{"compound": "CH₂CCHCCH adsorbed on the Al/Co-terminated CoAl(110) surface", "method": "detailed balance with unit sticking on RPBE//rev-vdW-DF2", "remark": "the same calculation in rev-vdW-DF2 missed its lab check on binding energies", "lg(k_des/s⁻¹) at T = 200 °C": -11.8, "lg(k_des/s⁻¹) at T = 300 °C": -6.3, "lg(k_des/s⁻¹) at T = 400 °C": -2.4}
{"compound": "amorphous In-Ga-Zn oxide (In:Ga:Zn = 5:1:6)", "system": "O atom (bonded to 3 Zn; 2.62 Å from the defect) at an O vacancy holding one H (charge +1; as H on metal; the missing O was bonded to 2 In and 2 Zn; nearest metals Zn at 2.0 Å, In at 2.2 Å, Zn at 2.2 Å, In at 2.3 Å and Ga at 3.7 Å)", "method": "r²SCAN", "remark": "not checked against measurements; a learned potential made the glass; without the cell's charged background, about 0.2 eV higher per unit of positive charge; with the core hole its sign may differ", "O 1s BE shift (initial state only) vs. mean O BE of the defect-free film [eV]": -0.54, "ΔEB(O 1s, initial state) with respect to the same site in the defect-free cell [eV]": 0.17}
{"compound": "gas-phase ligand exchange Pt(CH3)2(cod) + SiH2Cl2 → Pt(CH3)(cod)Cl + SiH2ClCH3", "system": "cod: 1,5-cyclooctadiene", "method": "transition-state theory with Eckart tunneling on r²SCAN-D4//ωB97X-D3(BJ)", "remark": "not checked against measurements; part of the path wasn't followed, so the barrier may be higher", "log₁₀ of the rate coefficient in cm³ molecule⁻¹ s⁻¹ at 100 °C in the high-pressure limit": -33.3, "log₁₀ of the rate coefficient in cm³ molecule⁻¹ s⁻¹ at 200 °C in the high-pressure limit": -29.7, "log₁₀ of the rate coefficient in cm³ molecule⁻¹ s⁻¹ at 300 °C in the high-pressure limit": -27.3, "log₁₀ of the rate coefficient in cm³ molecule⁻¹ s⁻¹ at 400 °C in the high-pressure limit": -25.6}
{"compound": "amorphous Al₂O₃ surface bearing 7.2 OH groups per nm²", "system": "W(CO)6 adsorbed on a full inhibitor layer of aniline (bound by aniline + OH* → C6H6N* + H2O; 4.5 per nm²), slab cell with a surface area of 1.11 nm²", "method": "optB88-vdW//r²SCAN+rVV10", "remark": "not checked against measurements; one patch of a glass that a learned potential made; the slab has a lower form", "adsorption energy for molecular (undissociated) adsorption, negative if favorable [eV]": -0.48}
{"compound": "Si(100)-(2×1):Cl with one Cl per dimer atom", "system": "etch step (*Si)2(*SiCl)Si• + CF4(g) → (*Si)2(*SiCl)SiF + CF3(g) (the dangling bond taking F from CF4), 1.18 nm² slab model", "method": "transition-state theory on HSE06-D3(BJ)//r²SCAN+rVV10", "remark": "this method missed its lab check on barriers; semilocal DFT tends to lower or remove radicals' barriers", "log10(r/s⁻¹) for barrier crossing per vacant site from the gas at 1 Torr and 25 °C": -18.8, "log10(r/s⁻¹) for barrier crossing per vacant site from the gas at 1 Torr and 250 °C": -9.2, "log10(r/s⁻¹) for barrier crossing per vacant site from the gas at 1 Torr and 600 °C": -3.8, "log₁₀[k(25 °C)/s⁻¹] for reaction from the adsorbed complex": -10.5}
{"compound": "WC", "space_group": "P6̄m2, hexagonal", "system": "random substitution of carbon by boron, concentration 24% on the carbon sublattice, 11.8 per 100 sites overall", "method": "LDA on PBEsol geometries", "density of states at the Fermi level [states/(eV atom)]": 0.29}
{"compound": "AlCl₃* → AlCl₂* + Cl* on Ru(0001)", "method": "rev-vdW-DF2", "remark": "this method missed its lab check; it probably has a faster way to split; no saddle, as the path falls straight to the products; the top lies below the separated reactants or products", "energy barrier of the proposed pathway from the adsorbed reactant [eV]": -0.09, "E_max(proposed path) − E(gas-phase reactant) [eV]": -2.42}
{"compound": "reaction Ti(N(CH3)2)3(Cp)* → Ti(N(CH3)2)3* + (Cp)* on Al-terminated Al3Ti(110)", "method": "RPBE//rev-vdW-DF2", "remark": "this method puts whole depositions too far uphill", "reaction energy relative to isolated adsorbed species, without coadsorbate interactions [eV]": -0.68}
{"compound": "gas-phase dissociation SiH3(SMe)⁺ → SiH3 + SMe⁺", "method": "ωB97M-V//ωB97X-D3(BJ)", "remark": "not checked against measurements", "dissociation energy D_0 [eV]": 3.88}
{"compound": "gas-phase ion-pair formation e⁻ + C6H5Br → Ph⁺ + Br⁻ + e⁻", "system": "parent molecule: bromobenzene", "method": "ωB97M-V//ωB97X-D3(BJ)", "remark": "not checked against measurements", "thermochemical threshold Eth(0 K) [eV]": 8.32}
{"compound": "O(2×1)/Mo(110) with threefold-hollow adsorption at θ_O = 0.5", "system": "C atom (bonded to 3 H and C) of intact adsorbed butanal, adsorbate coverage of 0.89 per nm²", "method": "r²SCAN on r²SCAN+rVV10 geometries", "ground-state partial charge on C from Bader analysis [e]": -0.02}
{"compound": "amorphous ternary oxide containing indium and gallium in a mole ratio of 3 to 1", "system": "O atom (of a hydroxyl; neighbours Ga at 1.91 Å (which has 5 O), Ga at 1.95 Å (5 O); H at 0.978 Å; 0.98 Å from the defect) at interstitial H (charge +1; as a hydroxyl; nearest metals Ga at 2.4 Å, In at 2.5 Å, Ga at 2.5 Å, In at 2.6 Å and In at 3.3 Å)", "method": "LAK with a full core hole on r²SCAN geometries", "remark": "such values missed their lab check; a learned potential made the glass", "ΔE_onset (O K-edge XAS, relative to the same atom without the defect) [eV]": 2.12, "O K-edge absorption centroid shift relative to the same atom without the defect [eV]": 1.16}
{"compound": "amorphous TiO2 with 4.1 OH per nm²", "system": "trichloro(cyclopentadienyl)hafnium adsorbed, 1.46 nm² cell", "method": "transition-state theory on r²SCAN+rVV10", "remark": "not checked against measurements; one patch of a glass that a learned potential made", "Arrhenius activation energy of molecular desorption at 250 °C [eV]": 1.69, "log10(A_des / s⁻¹) for molecular desorption at 250 °C": 19.2, "lg(k_des/s⁻¹), molecular desorption, T = 150 °C": -1.0, "lg(k_des/s⁻¹), molecular desorption, T = 250 °C": 2.9, "lg(k_des/s⁻¹), molecular desorption, T = 350 °C": 5.5, "lg(k_des/s⁻¹), molecular desorption, T = 450 °C": 7.3}
{"compound": "a free-standing (-101) film of 16 cation layers cut from monoclinic (P21/c) Hf0.5Zr0.5O2", "system": "Hf and Zr in alternate planes, bare", "method": "r²SCAN+rVV10", "remark": "not checked against measurements", "vertical distance from cation layer 1 to cation layer 2, counted from the surface and averaged over the upper and lower faces [Å]": 1.787, "vertical distance from cation layer 2 to cation layer 3, counted from the surface and averaged over the upper and lower faces [Å]": 1.938, "vertical distance from cation layer 3 to cation layer 4, counted from the surface and averaged over the upper and lower faces [Å]": 1.999, "vertical distance from cation layer 4 to cation layer 5, counted from the surface and averaged over the upper and lower faces [Å]": 1.956, "vertical distance from cation layer 5 to cation layer 6, counted from the surface and averaged over the upper and lower faces [Å]": 1.975, "vertical distance from cation layer 6 to cation layer 7, counted from the surface and averaged over the upper and lower faces [Å]": 1.973}
{"compound": "gaseous GeCl3(OSiMe3)⁺", "system": "doublet, cation of: trichloro(trimethylsiloxy)germane", "method": "ωB97X-D3(BJ)", "ZPE [eV]": 3.220}
{"compound": "Si at the Σ7 (321)[-111] symmetric tilt grain boundary in fcc Ir", "system": "1.21 solute atoms per nm²", "method": "r²SCAN", "remark": "this method missed its lab check", "segregation energy at the most stable site, relative to the most stable site in bulk Ir (negative = bound) [eV]": -0.91}